Simulation summary

O vacancy near the interface of HfO2/SiO2 on the (110) surface of Si, 0.5 Å into the amorphous SiO2 from interface 1, the upper (110) face of Si against SiO2, total charge +1, reaction: among the atoms of Si-H-Si, a step that breaks Si-H and forms Si-Si and O-H by HSE06 (remark: one path at one site in one model; a more direct path may be much lower; more than one step, with one saddle converged; not checked against measurements) -> activation energy of the forward reaction 1.54 eV